DFT results

Within r2SCAN+rVV10, ordered Ta0.5Nb0.5SiC2 (P3m1) is found to have a density of states within about 0.2 eV of the Fermi level of 0.348 states/eV per atom.
Hf2SbS (R3m) was studied in LDA, where its density of states within about 0.2 eV of the Fermi level equals 0.614 states/eV per atom and its mean Fermi velocity equals 4.839 10⁵ m/s.
Within PBEsol, Mo2AuC (P6_3/mmc) is found to have a density of states within about 0.2 eV of the Fermi level of 0.623 states/eV per atom, a shear modulus (Hill average) of 88.93 GPa, a Young's modulus (Hill average) of 237.2 GPa, an elastic constant C11 of 363.3 GPa, an elastic constant C12 of 166.2 GPa and an elastic constant C13 of 180.7 GPa.
Within r2SCAN, Zr3WN4 (Pmm2) is found to have a density of states within about 0.2 eV of the Fermi level of 0.379 states/eV per atom.
Within PBEsol, CaZn2Al (R-3m) (at the lattice parameters of CaCu2Al) is found to have a density of states within about 0.2 eV of the Fermi level of 0.440 states/eV per atom, a mean Fermi velocity of 6.929 10⁵ m/s, a Drude plasma energy (mean over directions) of 6.012 eV, a Drude plasma energy (in the basal plane) of 6.427 eV, a Drude plasma energy (along c) of 5.082 eV and a resistivity times mean free path, ρλ (mean over directions) of 10.92 10⁻¹⁶ Ω m².
Within PBEsol, TaNb2MoP4 (P3m1) is found to have a density of states within about 0.2 eV of the Fermi level of 0.337 states/eV per atom, a shear modulus (Hill average) of 133.4 GPa, a Young's modulus (Hill average) of 330.7 GPa, an elastic constant C11 of 313.3 GPa, an elastic constant C12 of 113.4 GPa and an elastic constant C13 of 166.1 GPa.
BaPt3Ag2 (P6/mmm) (at the lattice parameters of BaPt3Cu2) was studied in r2SCAN, where its density of states within about 0.2 eV of the Fermi level equals 0.448 states/eV per atom.
Within r2SCAN+SOC, LuTiN2 (R-3m) is found to have a density of states within about 0.2 eV of the Fermi level of 0.337 states/eV per atom and a mean Fermi velocity of 5.633 10⁵ m/s.
LiAgCu (Imm2) was studied in SOGGA, where its density of states within about 0.2 eV of the Fermi level equals 0.269 states/eV per atom.
Pb2TiNbO6 (P4/mmm) was studied in mBEEF, where its density of states within about 0.2 eV of the Fermi level equals 0.247 states/eV per atom.
palladium ditelluride (Pnnm) was studied in r2SCAN+SOC, where its density of states within about 0.2 eV of the Fermi level equals 0.522 states/eV per atom.
Ni2Au (I4/mmm) was studied in OFR2, where its density of states within about 0.2 eV of the Fermi level equals 1.129 states/eV per atom, its mean Fermi velocity equals 2.903 10⁵ m/s, its spin polarisation near the Fermi level equals -69.17 % and its largest spin moment on one atom equals 0.588 μB.